{"compound": "calcite-type indium borate", "system": "point defect H(i), optimal growth conditions for forming the defect", "method": "r2SCAN with HSE06 band edges", "formation energy with the Fermi level at midgap [eV]": 0.72}
{"compound": "SiSe2", "space_group": "I4/mcm", "system": "P on Si's site", "method": "r2SCAN+rVV10 with HSE06 band edges", "unpaired-spin count for q = +1": 0.00, "unpaired-spin count for q = 0": 1, "unpaired-spin count for q = -1": 0.00}
{"compound": "AsInS4", "space_group": "No. 82", "system": "point defect Cr(In)", "method": "HSE", "(+/0) donor level above the valence band [eV]": 0.50, "(+/0) donor level below the conduction band [eV]": 2.44, "(0/-) acceptor level above the valence band [eV]": 1.62, "(0/-) acceptor level below the conduction band [eV]": 1.32}
{"compound": "YRu2Zn20", "space_group": "Fd-3m", "system": "(110) surface, ending in 4.5 Zn (out of 5 Zn) over 2 Zn", "method": "r²SCAN", "work function Φ [eV]": 4.29}
{"compound": "C3In2N6", "space_group": "No. 167", "system": "point defect In(i)", "method": "r2SCAN with HSE06 band edges", "remark": "further charges may be stable", "emission FWHM at 300 K for hole capture in charge state +2 [eV]": 0.63}
{"compound": "B4 zinc oxide", "system": "(H(i) + F(O)) complex", "method": "HSE", "metastable (+/0) donor level above the valence band [eV]": 1.18, "metastable (+/0) donor level below the conduction band [eV]": 1.36}
{"compound": "Ba2O3Pd", "space_group": "No. 71", "system": "(101) facet, outermost layer Ba, subsurface O", "method": "r²SCAN", "vertical relaxation of surface barium (negative towards the centre of the slab) [Å]": -0.16}
{"compound": "GaAlF6", "space_group": "R-3", "system": "(01-12) surface, ending in F over 2 F, from the bulk band edges", "method": "HSE", "E_vac − E_CBM [eV]": 4.44}
{"compound": "O8RhSr4Ta", "space_group": "No. 65", "system": "point defect Li(Sr), Wyckoff position 4j (0, 0.15, 0.5), chemical potential limit giving the lowest defect formation energy", "method": "r2SCAN with HSE06 band edges", "remark": "further charges may be stable", "formation energy with the Fermi level at midgap [eV]": 0.27}
{"compound": "ordered CaI0.5Br1.5", "space_group": "No. 166", "method": "HSE", "theoretical band gap of the monolayer [eV]": 5.64}
{"compound": "copper(II) hexafluorozirconate", "space_group": "No. 2", "system": "(010) facet, outermost layer F, subsurface 2 F", "method": "r²SCAN", "vertical relaxation of surface fluorine (negative towards the centre of the slab) [Å]": -0.04}
{"compound": "AgS2Y", "space_group": "No. 62", "system": "(100) facet, outermost layer S, subsurface Y, from the bulk band edges", "method": "HSE", "ionization potential (IP) [eV]": 6.56}
{"compound": "Cr0.75Mn0.25B4", "space_group": "No. 58", "system": "random mixed crystal", "method": "r²SCAN", "formation energy [eV/atom]": -0.26}
{"compound": "KDyS2", "space_group": "R-3m", "system": "interstitial Dy", "method": "r2SCAN+rVV10 with HSE06 band edges", "remark": "further charges may be stable", "non-4f unpaired-electron count for net charge +3": 0.00, "non-4f unpaired-electron count for net charge +2": 1, "non-4f unpaired-electron count for net charge +1": 2, "non-4f unpaired-electron count for net charge 0": 3}
{"compound": "NpSeI", "space_group": "Pmmn", "method": "r2SCAN+rVV10", "monolayer electron affinity [eV]": 4.00, "layer thickness d (between outermost atomic centres) [Å]": 6.89, "interlayer d-spacing of the bulk [Å]": 8.83, "d_min (interlayer, atom to atom) [Å]": 4.17}
{"compound": "Cd2MgSSe2", "space_group": "No. 36", "system": "point defect Se(S), optimal growth conditions for forming the defect", "method": "r2SCAN+rVV10 with HSE06 band edges", "remark": "Its formation energy is below zero at every Fermi level, so either the crystal takes up this defect in bulk, or a competing phase that would limit it isn't listed", "formation energy with the Fermi level at midgap [eV]": -0.22}
{"compound": "corundum (alumina)", "system": "(Ga(Al) + Cl(O)) complex", "method": "PBE0", "remark": "some electrons of Ga_Al(-2) may be the host's own", "binding energy (> 0 is attractive) for Cl(O)⁺ + Ga(Al)²⁻ ⇌ (Cl(O)–Ga(Al))⁻ [eV]": 1.92}
{"compound": "copper aluminum ditelluride", "space_group": "No. 6", "system": "(001) facet, outermost layer Te, subsurface CuAl, from the bulk band edges", "method": "HSE", "E_vac − E_CBM [eV]": 3.38}
{"compound": "diamond cubic silicon", "system": "(Si(i) + Zn(Si)) complex", "method": "HSE", "remark": "Zn_Si–Si_i(+2) has rearranged away from the named sites", "spin magnetic moment in the +2 charge state [μ_B]": 0}
{"compound": "FeSc2", "space_group": "No. 139", "system": "(001) facet, outermost layer Sc, subsurface Fe", "method": "r²SCAN", "on-site magnetic moment μ of the outermost Fe atoms [μ_B]": 0.35}
{"compound": "In5RhTb", "space_group": "No. 123", "system": "(100) facet, outermost layer half a plane of In, subsurface TbRhIn2", "method": "r²SCAN", "work function Φ [eV]": 4.26}
{"compound": "orthorhombic CrVO4", "space_group": "Cmcm", "system": "(001) surface, ending in half a plane of Cr over O, from the bulk band edges", "method": "r2SCAN+U", "ionization potential (IP) [eV]": 6.52}
{"compound": "As2Ca", "space_group": "No. 11", "system": "(001) facet, outermost layer As, subsurface Ca", "method": "r²SCAN", "average surface stress (fxx + fyy)/2 (positive in tension) [N/m]": -2.8}
{"compound": "dicobalt silicide", "space_group": "No. 62", "system": "palladium dissolved at low concentration", "method": "r²SCAN", "remark": "it replaces Co", "ΔH_soln (at solute saturation) [eV]": 0.69, "volume difference relative to the pure host [Å³ per solute atom]": 6.0}